{"formula": "PtCuAl2", "sg": "Fm-3m", "case": "neutral platinum vacancy, 32-atom cell", "xc": "WC", "density of states within about 0.4 eV of the Fermi level [states/eV per atom]": 0.238}
{"formula": "TiRu6Al5", "sg": "C2/m", "case": "substitutional indium on the aluminum site (site 1 of 3), 1 in 15", "xc": "HSE06", "density of states within about 0.4 eV of the Fermi level [states/eV per atom]": 0.545}
{"formula": "Mg2Y3Au3Zn", "sg": "Cm", "case": "neutral gold vacancy (next to 2 Mg, 6 Y and 1 Zn), 27-atom cell", "xc": "r2SCAN+SOC", "density of states within about 0.4 eV of the Fermi level [states/eV per atom]": 0.659}
{"formula": "NpPd2Si2", "sg": "I4/mmm", "case": "substitutional zinc on the silicon site, 1 in 10", "xc": "PBEsol+SOC", "remark": "not the ground state", "density of states within about 0.4 eV of the Fermi level [states/eV per atom]": 1.448, "net spin moment of the cell [μB]": 16.75, "largest spin moment on one atom [μB]": 3.138, "largest orbital moment on one atom, in size [μB]": 3.169}
{"formula": "Pt3Pd4Au", "sg": "C2/m", "case": "neutral antisite gold on the palladium sublattice (next to 3 Au, 4 Pd and 5 Pt), 32-atom cell", "xc": "TM", "density of states within about 0.4 eV of the Fermi level [states/eV per atom]": 1.448}
{"formula": "rock-salt ScP", "xc": "LDA", "density of states within about 0.4 eV of the Fermi level [states/eV per atom]": 0.143}
{"formula": "Sr2Zn4InAl3", "sg": "C222", "xc": "vdW-DF-cx", "density of states within about 0.4 eV of the Fermi level [states/eV per atom]": 0.375}
{"formula": "ScIrNiIn", "sg": "F-43m", "xc": "HSE06", "density of states within about 0.4 eV of the Fermi level [states/eV per atom]": 0.438}